First-principles data

Task: estimate the HISS+SOC result for the (11-20) face of rhombohedral VTa$_{2}$C$_{2}$ in R-3m, No. 166 (d$_{slab}$ = 7.7 Å).
Answer: calculated band gap 0.00 eV

Task: estimate the GGA-PBEsol result for the (010) face of orthorhombic Al$_{2}$CoTeO$_{8}$ in Cmmm, No. 65 (d$_{slab}$ = 9.5 Å).
Answer: work function 6.99 eV

Q: What does r²SCAN give for the (100) face of tetragonal PtLa$_{3}$Te$_{2}$ in I4/mmm, No. 139 (d$_{slab}$ = 6.7 Å)?
A: The work function is 2.92 eV.

Task: estimate the r²SCAN result for Ru substituting for Rh (RuRh) in tetragonal Ga$_{4}$RhIr$_{2}$ in I4/mmm, No. 139 (1 out of 4).
Answer: density of states within about 0.4 eV of the Fermi level 0.386 states/eV per atom

Q: What does PET-OMat-S+D3(BJ) (machine-learned potential) give for monoclinic AlGa$_{2}$InSe$_{6}$ in C2/c, No. 15?
A: The lowest optical phonon at the zone centre (negative if imaginary) is -34.99 cm⁻¹.

Q: What does GGA-PBEsol give for the (110) face of monoclinic K$_{3}$Sb$_{2}$ in C2/c, No. 15 (d$_{slab}$ = 6.4 Å)?
A: The ionization potential is 1.67 eV.

Task: estimate the MACE-MPA-0 (machine-learned potential) result for RuAl2 in I4/mmm.
Answer: formation energy -0.69 eV/atom

Task: estimate the WC result for the (100) surface of Li2MgTiO4 in I-4m2 (4.0 Å film).
Answer: electron affinity 2.00 eV

Q: What does mTASK give for Se substituting for Br (SeBr) (next to 6 K) in trigonal K$_{2}$CsBr$_{3}$ in P-3m1, No. 164 (1 out of 12)?
A: The net spin moment of the cell is 1 μB.

Task: estimate the MGGAC result for CaBe2Ge2-type Co$_{2}$ThP$_{2}$.
Answer: magnetic moment 0.14 μB/atom

Q: What does r2SCAN+SOC give for the (11-20) surface of BaSrPtZn in R3m (4.4 Å film) (remark: doubtful: it includes the strain energy of another functional's geometry)?
A: The surface energy is 0.52 J/m2.

Task: estimate the GGA-PBEsol result for hexagonal TaBaSe$_{3}$ in P6$_{3}$/mmc, No. 194.
Answer: density of states within about 0.2 eV of the Fermi level 0.352 states/eV per atom